{"formula": "Cd3SnSSe3", "sg": "Cm", "xc": "PBEsol", "mean distance between the cadmium site and the 6 closest atoms [Å]": 2.806}
{"formula": "Pb2SnCdTe4", "sg": "C2/m", "xc": "PBEsol", "mean distance between the cadmium site and the 6 closest atoms [Å]": 3.041}
{"formula": "SnCd5SeTe5", "sg": "Pm, #6", "xc": "r2SCAN", "mean distance between the cadmium site and the 6 closest atoms [Å]": 3.239}
{"formula": "Cd3Sn3S4Se2", "sg": "C2/m, #12", "xc": "PBEsol", "mean distance between the cadmium site and the 6 closest atoms [Å]": 2.772}